Calculated properties

monoclinic BiCl$_6$CuTl (C2), neutral interstitial oxygen ($\mathrm{O_{i}}$), 27-atom supercell | r²SCAN | net spin magnetisation per cell: 3 Bohr magnetons | max. atomic spin moment m$_s$: 0.588 Bohr magnetons
tetragonal Mn$_5$NiS$_8$ (I$\bar{4}$m2), substitutional copper on the manganese site ($\mathrm{Cu_{Mn}}$) (4-fold site), 1-in-10 replacement | HISS | net spin magnetisation per cell: 22 Bohr magnetons | max. atomic spin moment m$_s$: 4.033 Bohr magnetons
tetragonal GeN$_2$Sr (I$\bar{4}$2d), neutral strontium monovacancy ($\mathrm{V_{Sr}}$), 32-atom supercell | r²SCAN | net spin magnetisation per cell: 2 Bohr magnetons | max. atomic spin moment m$_s$: 0.120 Bohr magnetons
trigonal HfS$_4$Se$_2$Zr$_2$ (P3m1), substitutional lutetium on the hafnium site ($\mathrm{Lu_{Hf}}$), 1-in-4 replacement | rVV10 (remark: doubtful) | net spin magnetisation per cell: 0.289 Bohr magnetons | max. atomic spin moment m$_s$: 0.022 Bohr magnetons
monoclinic FeLaO$_6$SnSr (Pc), neutral tin on the strontium site ($\mathrm{Sn_{Sr}}$), 40-atom supercell | PBEsol (remark: not the ground state) | net spin magnetisation per cell: 20 Bohr magnetons | max. atomic spin moment m$_s$: 3.871 Bohr magnetons
Rb2ScInCl6 (R-3), neutral H interstitial, 30-atom cell | PBEsol | net spin magnetisation per cell: 1 Bohr magnetons
rhombohedral Al$_4$C$_3$ (R$\bar{3}$m), substitutional copper on the aluminum site ($\mathrm{Cu_{Al}}$) (site 2 of 2), 1-in-16 replacement | r²SCAN (remark: doubtful: the moment doesn't fit the electron count, so bands are partly filled on this k-mesh) | net spin magnetisation per cell: 0.684 Bohr magnetons | max. atomic spin moment m$_s$: 0.141 Bohr magnetons
wurtzite-derived N$_3$PZn$_2$, substitutional nickel on the phosphorus site ($\mathrm{Ni_{P}}$), Ni doping level: 12.5% | r2SCAN+rVV10 | net spin magnetisation per cell: 1 Bohr magnetons | max. atomic spin moment m$_s$: 0.602 Bohr magnetons
antiperovskite OSnSr$_3$, substitutional selenium on the tin site ($\mathrm{Se_{Sn}}$), 1-in-8 replacement | HSEsol | net spin magnetisation per cell: 1.996 Bohr magnetons | max. atomic spin moment m$_s$: 0.024 Bohr magnetons
MgVI4 (R-3m), Sr substituting for Mg, 1 in 4 | r2SCAN+D3(BJ) | net spin magnetisation per cell: 12 Bohr magnetons | max. atomic spin moment m$_s$: 2.837 Bohr magnetons
orthorhombic Au$_2$KRbS$_2$ (Amm2), substitutional arsenic on the sulfur site ($\mathrm{As_{S}}$) (6-fold site), 1-in-8 replacement | PBEsol+SOC | net spin magnetisation per cell: 0.992 Bohr magnetons | max. atomic spin moment m$_s$: 0.250 Bohr magnetons | magnitude of the largest atomic orbital magnetic moment: 0.029 Bohr magnetons
rhombohedral AgCaClSe (R$\bar{3}$m), substitutional cadmium on the silver site ($\mathrm{Cd_{Ag}}$), 1-in-8 replacement | GAM (remark: doubtful: the moment doesn't fit the electron count, so bands are partly filled on this k-mesh) | net spin magnetisation per cell: 0.778 Bohr magnetons | max. atomic spin moment m$_s$: 0.116 Bohr magnetons